Calculated properties

| formula | space group | case | functional | strain energy [meV per atom] | avg. in-plane stress (+ = tension) [GPa] |
|---|---|---|---|---|---|
| CsCu$_{2}$Cl$_{3}$ | #63 | +1.5% biaxial strain in the (001) plane | SevenNet-l3i5 (machine-learned potential) | 0.526 | 0.205 |